Compound  Space group  Case  Theory  Result
orthorhombic Cu₂Co₃Ru  Amm2  neutral Co vacancy (V_Co) (next to 4 Co, 4 Cu and 4 Ru), 36-atom cell  GGA-PBEsol  mean outward displacement of first-shell atoms from the defect site -0.017 Å; maximum atomic displacement in the host lattice 0.054 Å
A15 V₃Ge  Pm3̄n  -  HISS  DOS near E_F (about ±0.4 eV) 0.767 states/eV per atom
SrPdAl3  I4mm  (100) surface, 8.7 Å film  r²SCAN  surface energy 1.06 J/m^2
trigonal NbGe₂  P3₂12  -  AM05  DOS near E_F (about ±0.4 eV) 0.357 states/eV per atom